TASK on r2SCAN geometries gives cubic BN (F-43m) with Ge on 1.56% of the N sites (1.3×10²¹ cm⁻³) (periodic array of neutral dopants, at the undoped r2SCAN lattice, site symmetry 3m, no spin-orbit coupling) (remark: not checked against measurements; another form is close in energy, and other methods may prefer it) a shift on doping of the lowest level into which the conduction band edge splits (majority spin) of -0.089 eV, a spectral weight of the lowest level into which the conduction band edge splits (majority spin) of 32 %, a shift on doping of the second-lowest level into which the conduction band edge splits (majority spin) of 0.039 eV and a spectral weight of the second-lowest level into which the conduction band edge splits (majority spin) of 66 %.